formula & space group & system & experiment & method & remark & enthalpy of formation [eV/atom] \\
\hline
Hg$_2$SiS$_4$ & I$\bar{4}$2m & - & - & r2SCAN meta-GGA & - & -0.45 \\
magnesium metagermanate (MgGeO$_3$) & R3 & R3 order with 62% unlike pairs & MgGeO3 (phase not stated): formation enthalpy = -1208.3 kJ/mol (298 K) & SevenNet-0 (machine-learned potential) & - & -2.05 \\
MgSr$_2$GeN & P2$_1$/m & - & - & vdW-DF2 & - & -0.70 \\
Fe5BiSe4 & Immm & - & - & PET-OMat-S (machine-learned potential) & not the ground state & 0.20 \\
Au$_5$Ni$_4$ & I4/mmm & - & - & DFT (PBEsol) & - & 0.09 \\
Fe$_4$Eu$_3$Ge$_4$ & Immm & - & - & PBE+U & - & -0.18 \\
Sc2GaAlN4 & Cm & - & - & PET-OMAD-S+D3(BJ) (machine-learned potential) & - & -1.49 \\
TaAu2 & Immm & - & - & optB88-vdW & - & -0.09 \\
Bi$_2$Ga$_2$Ca & P6$_3$/mmc & - & - & r2SCAN meta-GGA & - & -0.37 \\
NiIrGe$_2$Si$_2$ & R$\bar{3}$m & - & - & TPSS & doubtful: it includes the strain energy of another functional's geometry & -0.23 \\
Al$_2$InAgTe$_4$ & I$\bar{4}$ & - & - & AM05 & - & -0.18 \\
Ag$_2$LiF$_4$ & Fd$\bar{3}$m & - & - & SevenNet-l3i5 (machine-learned potential) & - & -1.60 \\
KInAs & C2/m & - & - & MACE-MPA-0 (machine-learned potential) & - & -0.43 \\
TiNi6As & P4/mmm & - & - & MACE-MPA-0 (machine-learned potential) & - & -0.32 \\
CrNb$_2$N$_3$ & I4/mmm & - & - & LAK & doubtful: it includes the strain energy of another functional's geometry & -0.91 \\
molybdenum dioxide (MoO$_2$) & Pbcn & - & MoO2 (P21/c): formation enthalpy = -139.5 kcal/mol, or -2.016 eV/atom (298 K) & r2SCAN meta-GGA & - & -2.10 \\